| formula | symmetry | theory | formation energy from the elements [eV per atom] | measured |
|---|---|---|---|---|
| Li3Zr4Pt4In3Sn | R3m | r2SCAN+rVV10 | -0.91 | - |
| alpha-quartz SiO2 | P3121 | r²SCAN | -3.02 | formation enthalpy -910.94 kJ/mol (alpha, 298 K) |
| ZnMn3O4 | I-42m | r2SCAN+U | -1.89 | - |
| SmTm₉Bi₂Pt₂Sn₇Ge₂SiO₄₂ | C2/m, no. 12 | r²SCAN | -2.59 | - |